Electrons in AgInSe2 (Pna21) was studied in HSE06+SOC, where its thermopower at 600 K for a doping level of 1e+18 cm⁻³ equals -299 uV/K and its thermopower at 600 K for a doping level of 1e+19 cm⁻³ equals -128 uV/K.
pyrite copper ditelluride was studied in r2SCAN, where its phonon energy ħω below which 50% of the resistivity ρ(77 K) arises equals 7.9 meV.